Simulation summary

cubic Ag12In3Bi (space group Im-3m) (-3.6% strain along the [001] axis, no transverse cell relaxation) was studied in PET-OMAD-S (machine-learned potential), where its strain energy equals 8.491 meV atom⁻¹ and its uniaxial stress (tension positive) equals -4.275 GPa.

Within AM05, cubic TaGe (space group Fm-3m) is found to have a cell volume per atom of 17.6 Å3/atom.

hexagonal UIrAl (space group P-62m) was studied in PBEsol, where its cell volume per atom equals 18.1 Å3/atom.

NaNCO (space group Cm) (on the lattice of AgNCO) was studied in HSE06, where its calculated E_gap equals 5.90 eV.